Calculated properties

r²SCAN ΔSCF on r²SCAN+rVV10 geometries run on TiN(100) (clean surface), F atom (bonded to N; one of 3 alike) of intact adsorbed NF3, coverage 0.86 per nm² (remark: not checked against measurements; at best metastable, as a reacted form is lower) finished: F 1s CLS vs. N-bonded F in gas-phase NF3 (WF of the adsorbate-free surface added) = -5.22 eV, initial-state term of ΔEB(F 1s) relative to F attached to N in NF3 gas, after adding the work function Φ of the adsorbate-free surface = 0.07 eV, final-state component ΔE_final of the F 1s shift from F bonded to N in NF3 gas, after addition of the work function of the surface without adsorbate = -5.29 eV
HSE06 (partly with r²SCAN force constants) + T-matrix and Boltzmann transport run on zinc-blende AlAs (F-43m), interstitial H, charge +1, no free-carrier scattering, 1e20 defects/cm³ (remark: the same calculation in r2SCAN missed its lab check on dopants that give free carriers; the defect's scattering is probably a little low; rough, as an atom is too loosely held to be harmonic) finished: κ_lat at 300 K with defect-induced IFC changes alone (defect mass set to zero) = 34.5 W m⁻¹ K⁻¹
transition-state theory on rev-vdW-DF2//r²SCAN+rVV10 run on W(110) (clean surface), Mo(CO)6 adsorbed, 1.13 nm² cell, gas at 10 Pa (remark: this method missed its lab check on desorption; the adsorbed molecule has a nearly broken bond) finished: log10 of the equilibrium fractional coverage by the intact molecule at 250 °C, ignoring reactions = 0.0
r²SCAN with a full core hole run on a-In–Ga–Zn–O with cation ratio In:Ga:Zn = 1:1:2, O atom (neighbours Ga at 1.85 Å (which has 4 O), In at 2.08 Å (5 O), In at 2.19 Å (4 O); 3.57 Å from the defect) at an O vacancy (charge 0; the missing O was bonded to 1 In, 1 Ga and 2 Zn; nearest metals Zn at 1.6 Å, In at 1.9 Å, Zn at 2.3 Å, Ga at 2.5 Å and Zn at 3.2 Å) (remark: such values missed their lab check; a learned potential made the glass; it may ionize in a larger cell; includes a lasting rearrangement of the glass) finished: change in oxygen K-edge X-ray absorption onset energy from that of the same atom without the defect = -0.65 eV, shift in the center of gravity of the O K-edge absorption relative to the same atom without the defect = 0.01 eV
optB88-vdW//r²SCAN+rVV10 run on amorphous Al2O3 with 7.2 OH per 100 Å² of surface, reaction [C4H10O3P]* + Ru(tmm)(CO)3 → [C4H10O3P]Ru(tmm)(CO)2* + CO (Ru(tmm)(CO)3 = tricarbonyl(trimethylenemethane)ruthenium) at a full inhibitor layer of butylphosphonic acid (bound by BuPO3H2 + OH* → PC4H10O3* + H2O; 5.4 per nm²), 1.11 nm² cell (remark: not checked against measurements; from a constrained structure, not a true saddle; one patch of a glass that a learned potential made; the reference layer relaxed to a lower form; the slab has a lower form) finished: ETS relative to the separated reactants = 3.08 eV, activation energy from the adsorbed state = 3.82 eV
HSE06 run on O interstitial near the amorphous HfO2/amorphous InGaZnO4 interface, 0.5 Å into the amorphous HfO2 from interface 1, bonded to 1 O + 1 Zn at charge +2, bonded to 1 Hf + 1 In + 1 Zn at charge -2, Fermi level at the VBM of amorphous InGaZnO4, against O2 molecules (remark: one site in one model; a broken-symmetry spin state; its depth differs with its charge; not checked against measurements) finished: defect formation energy E_f for q = +2 = -0.95 eV
a collision-limit estimate on r²SCAN-D4//PBE0-D3(BJ) run on gas-phase reaction [GeCl2]2 → 2 GeCl2 (remark: not checked against measurements) finished: log10 of the upper limit to the high-pressure-limit rate constant (s⁻¹) at 200 °C = 9.7, log10 of the upper limit to the high-pressure-limit rate constant (s⁻¹) at 300 °C = 11.1, log10 of the upper limit to the high-pressure-limit rate constant (s⁻¹) at 400 °C = 12.1
r²SCAN+rVV10 run on single Ru adatom on the Mo(110) surface whose outermost layer is one-quarter Pt (remark: this method missed its lab check on metal adatoms; the added element's arrangement is assumed) finished: adatom adsorption energy, E_ads = E(slab+atom) − E(slab) − E(atom) = -6.019 eV
rev-vdW-DF2 run on CHCOH adsorbate on Ni(111) (remark: this method missed its lab check on binding energies) finished: harmonic Gibbs free energy of adsorption at 10 Pa and 200 °C = -1.92 eV, harmonic Gibbs free energy of adsorption at 10 Pa and 300 °C = -1.65 eV, harmonic Gibbs free energy of adsorption at 10 Pa and 400 °C = -1.37 eV
ωB97M-V//ωB97X-D3(BJ) run on the gas-phase ion-pair formation e⁻ + AlMe2(dmp) → AlMe2⁻ + dmp⁺ (rearranged) + e⁻, dmp: 3-dimethylaminopropyl (remark: not checked against measurements) finished: thermodynamic threshold energy at 0 K = 8.50 eV
B3LYP-D4/C-PCM run on the second intermediate in the aqueous oxidation of the Ge-Si bond of Ge(SiH3)(OH)2-SiH3 (a cluster model of SiGe) by H2O2, 3 further explicit waters, etchant at 1 mol/L, multistep oxidation; at this point: with the bond broken and nothing in its place finished: length of the Ge–Si bond to the leaving group = 5.553 Å
HSE06 run on ordered Ge0.25Si0.75 (P-4m2), niobium atom occupying a silicon lattice site, an ordered alloy, on the 2g site with 2 Si + 2 Ge neighbours at a mean 2.38 Å, with the pure elements as reservoirs (remark: a hybrid suits this metal reservoir poorly; not checked against measurements) finished: formation energy for EF in the middle of the band gap = 3.04 eV, thermodynamically stable charge state at EF = E_VBM + Eg/2 = 0.00 e, formation energy in the +1 charge state with the Fermi level at the valence band maximum = 2.67 eV, formation energy in the 0 charge state with the Fermi level at the valence band maximum = 3.04 eV, formation energy in the -1 charge state with the Fermi level at the valence band maximum = 3.61 eV
LAK + Landauer transport run on interstitial C at the (10 -9 -1 7)/(5 -11 6 7) asymmetric grain boundary (22°) of hcp Ru, site ranked 1 of 101 from the most stable by a learned potential, 0.84 solute atoms per nm² (remark: the same calculation in r2SCAN missed its lab check on pure metals' clean boundaries; the solute changed the boundary's structure; may depend on the cell's size; may not be converged) finished: segregation-induced change in GB specific resistance = -0.024 fΩ m², RA product = 0.640 fΩ m², mean electron reflectivity seen from the (10 -9 -1 7) grain = 49.9 %, mean electron reflectivity seen from the (5 -11 6 7) grain = 51.0 %, Landauer conductance divided by cross-sectional area = 0.7887 ×10¹⁵ S/m²
optB88-vdW//r²SCAN+rVV10 run on amorphous SiO2 with 4.1 OH per nm², carrying the product of Ru(chd)(CO)3 → Ru(chd)(CO)2* + CO, reaction Ru(chd)(CO)2* + H2 → Ru(chd)(CO)2(H2) (which leaves the surface), 1.45 nm² cell (remark: not checked against measurements; a higher saddle may lie on the way; one patch of a glass that a learned potential made; the precursor's own reaction is doubtful; the slab has a lower form) finished: activation energy from the adsorbed state = 0.19 eV, ETS relative to the separated reactants = 0.15 eV, largest barrier from any local minimum along the path = 0.24 eV
B2GP-PLYP-D3(BJ)//ωB97X-D3(BJ) run on dissociative (e,2e) reaction of gas-phase PFCl leading to neutral PCl and the F⁺ ion (remark: not checked against measurements) finished: thermodynamic threshold energy at 0 K = 22.14 eV
rev-vdW-DF2 run on Al(CH3CH(CH2)CH3)2(CH3) adsorbed on Al-terminated Al3Ta(110) (remark: this method missed its lab check on binding energies; a bond is so stretched that an adsorbate may be little more than its pieces) finished: harmonic Gibbs free energy of adsorption at 10 Pa and 200 °C = 0.04 eV, harmonic Gibbs free energy of adsorption at 10 Pa and 300 °C = 0.36 eV, harmonic Gibbs free energy of adsorption at 10 Pa and 400 °C = 0.67 eV